First-principles data

1. Si(111), with one H on each top Si atom, etch step (*Si)3SiH + Cl2(g) → (*Si)3SiCl + HCl(g) (Cl2 replacing H), 1.15 nm² cell: transition-state theory on HSE06-D3(BJ)//r2SCAN+rVV10 with a ωB97M-V cluster correction (remark: r2SCAN+rVV10 missed its lab check on barriers; a lower path may exist) log10 of the gas-surface reaction rate per open site in s⁻¹ at 1 Torr and 25 °C, gas phase as the initial state -7.8, log10 of the gas-surface reaction rate per open site in s⁻¹ at 1 Torr and 250 °C, gas phase as the initial state -3.1, log10 of the gas-surface reaction rate per open site in s⁻¹ at 1 Torr and 600 °C, gas phase as the initial state -0.5, log10 of the rate constant (s⁻¹) from the adsorbed state at 25 °C 0.0, log10 of the rate constant (s⁻¹) from the adsorbed state at 250 °C 5.5